First-principles data

- interstitial B at the (211) twin boundary in C11b MoSi2, most stable site, one solute atom per 0.85 nm²: r²SCAN Q_Bader(B solute) -2.32 e